r²SCAN + spin-orbit coupling predicts that KVO2(SeO4)·H2O in P21/c has a r2SCAN band gap with spin-orbit coupling of 3.14 eV. r²SCAN+rVV10 gives CdSnGeBr6 in P-31c a first-neighbor distance r(Cd–Br) of 2.77 Å, a first-neighbor distance r(Ge–Br) of 2.79 Å and a first-neighbor distance r(Sn–Br) of 2.97 Å. HSE06 gives the rubidium thallium titanium bromide RbTl2TiBr6 in P-1, No. 2 a maximum absolute local magnetic moment on Ti (atomic-sphere integration) of 0.87 Bohr magnetons. r2SCAN predicts that intermetallic Mg2Hg in Pnma, No. 62 has a Drude plasma frequency of 6.31 eV, an rms band velocity at the Fermi level of 9.66 ×10⁵ m/s, an interconnect figure of merit ρλ of 12.9 ×10⁻¹⁶ Ω m², a lowest plasma frequency ωp of 6.15 eV, an ωp,max of 6.41 eV and a ρλ product along the best axis of 12.8 ×10⁻¹⁶ Ω m². r²SCAN+rVV10 gives Sr(OH)I·4H2O in P-1, No. 2 a ΔE_hull of 0.0 meV atom⁻¹, a cohesive energy of the solid of 3.76 eV atom⁻¹, a density ρ of 2.88 g/cc and an energy of formation including the spin-orbit interaction of -1.340 eV atom⁻¹. r2SCAN predicts that intermetallic SrLa2Ag2 in P4/mbm, No. 127 has an avg. Bader vol. (Sr) of 26.9 Å³, an avg. Bader vol. (La) of 29.9 Å³ and an avg. Bader vol. (Ag) of 35.8 Å³. r2SCAN gives ordered Mg1.5Zn0.5Pt in Cmmm, No. 65 a hyperbolic bandwidth of 0.00 eV and an average interband contribution to Im(ε) in the 800–2500 nm range of 49. r2SCAN predicts that intermetallic Er4YAl15 in R-3m, No. 166 has a V/N of 19 Å³/atom. HSE06 predicts that MnSn3(PO4)4 in Pm, No. 6 has a maximum absolute local magnetic moment on Mn (atomic-sphere integration) of 4.23 Bohr magnetons. r2SCAN gives intermetallic BaIrZn2Sn in P4/mmm, No. 123 a Bader partial charge averaged over Ba sites of 1.16 e, a Bader partial charge averaged over Ir sites of -1.33 e, a Bader partial charge averaged over Zn sites of 0.12 e and a Bader partial charge averaged over Sn sites of -0.07 e. r2SCAN gives Ca3Pd2In3Ge in P-62m an avg. Bader vol. (Ca) of 14.2 Å³, an avg. Bader vol. (Pd) of 29.8 Å³, an avg. Bader vol. (In) of 26.5 Å³ and an avg. Bader vol. (Ge) of 26.0 Å³. r2SCAN predicts that Zn3Al2 in Fddd has an interband imaginary permittivity ε″ at 0.5 eV of 79, an interband imaginary permittivity ε″ at 0.75 eV of 23, an interband imaginary permittivity ε″ at 1 eV of 12, an interband imaginary permittivity ε″ at 1.25 eV of 11, an interband imaginary permittivity ε″ at 1.5 eV of 30 and an interband imaginary permittivity ε″ at 2 eV of 52.